| Crystal | Space group | System | Functional | Remark | Average outward relaxation of the first-neighbor shell around the defect [Å] | max. displacement of host atoms [Å] |
|---|---|---|---|---|---|---|
| Mg2ZnO3 | P2/m | neutral magnesium vacancy (site 1 of 3), supercell size: 24 atoms | DFT-LDA | - | 0.107 | 0.122 |
| PdAu | R-3m | neutral gold vacancy, +1% biaxial strain in the (0001) plane (cubic {111}), 32-atom supercell | GGA-PBEsol | - | -0.050 | 0.068 |
| In3Ga2As5 | Cm | neutral gallium antisite on the indium site (site 2 of 3), supercell size: 30 atoms | r²SCAN | - | -0.137 | 0.169 |
| full-Heusler Co2FeAl | - | neutral aluminum vacancy, supercell size: 32 atoms | GGA-PBEsol | - | -0.070 | 0.070 |
| InGaPAs | R3m | neutral arsenic vacancy, biaxial ε_∥ = +1.5%, (0001) plane in the ordered lattice's basis, cell size 28 atoms | DFT-LDA | - | -0.265 | 0.521 |
| Pb2Sn4S3Se3 | Pm | neutral tin vacancy (site 1 of 4), supercell size: 24 atoms | GGA-PBE | - | 0.087 | 0.304 |
| NaSr2LaTi4O12 | P-42m | neutral sodium antisite on the titanium site, supercell size: 40 atoms | GGA-PBE | - | 0.168 | 0.229 |
| In2AlPAs2 | P3m1 | neutral arsenic vacancy (next to 1 Al and 3 In), supercell size: 24 atoms | GGA-PBE | - | -0.192 | 0.348 |
| vacancy-ordered double perovskite Rb2WCl6 | - | neutral chlorine vacancy, supercell size: 36 atoms | r²SCAN | - | 0.326 | 0.326 |
| Au5CuSn6 | C2/m | neutral tin vacancy (next to 6 Au), supercell size: 36 atoms | GGA-PBEsol | - | 0.028 | 0.137 |
| Hf2TiSiO8 | Cmm2 | neutral oxygen vacancy (site 3 of 4), supercell size: 24 atoms | GGA-PBE | - | 0.058 | 0.233 |
| In6PAs4Sb | Pm | neutral indium vacancy (next to 2 As and 2 P), supercell size: 24 atoms | r²SCAN | - | -0.142 | 0.265 |
| Ge3Si3N8 | Imm2 | neutral Ge vacancy (4-fold site), 28-atom cell | r²SCAN | doubtful: the cell, or its vacuum, may be too small for this result | 0.244 | 0.372 |
| Ga4TeSe3 | P3m1 | neutral Ga vacancy (site 3 of 4), 32-atom cell | PBE+D3(BJ) | - | -0.426 | 0.826 |
| GeSi2N4 | P21/m | neutral nitrogen vacancy (site 3 of 4), supercell size: 28 atoms | GGA-PBEsol | - | -0.080 | 0.235 |
| Hf2TiN3 | I4/mmm | neutral nitrogen vacancy (next to 5 Hf and 1 Ti), supercell size: 30 atoms | GGA-PBEsol | - | 0.042 | 0.072 |
| TiNb2MoN4 | P2/m | neutral Mo vacancy, 32-atom cell | GGA-PBEsol | - | 0.077 | 0.153 |
| ZrTiSi4 | F222 | neutral zirconium vacancy, supercell size: 36 atoms | GGA-PBE | - | -0.099 | 0.236 |
| Al5As4Sb | I-4m2 | neutral arsenic vacancy (site 2 of 2), supercell size: 30 atoms | GGA-PBEsol | - | -0.276 | 0.336 |
| In5BN4P2 | P3m1 | neutral indium vacancy (site 5 of 5), supercell size: 36 atoms | GGA-PBEsol | - | 0.166 | 0.170 |
| Mo6PtAl | Pm-3 | neutral aluminum vacancy, supercell size: 32 atoms | GGA-PBE | - | -0.035 | 0.035 |
| CoNi2S4 | I41/amd | neutral nickel vacancy, supercell size: 28 atoms | GGA-PBE | - | -0.015 | 0.097 |
| In3GaPAs3 | R3m | neutral indium antisite on the phosphorus site, supercell size: 32 atoms | GGA-PBE | - | 0.163 | 0.180 |
| La3NbO7 | Cmcm | neutral niobium vacancy, supercell size: 44 atoms | GGA-PBE | - | 0.314 | 0.424 |